Simulation summary

| formula | symmetry | system | method | remark | total energy minus that of the P-3m1 configuration in which 10% of pairs are unlike [meV/atom] |
|---|---|---|---|---|---|
| ZrNbCAs | P3m1, trigonal | - | r2SCAN-L | doubtful: it includes the strain energy of another functional's geometry | 9.915 |
| LuHBrI | P-3m1, trigonal | ordered P-3m1 structure with 15% unlike-atom pairs | PET-OMat-S (machine-learned potential) | doubtful: it includes the strain energy of another functional's geometry | 3.022 |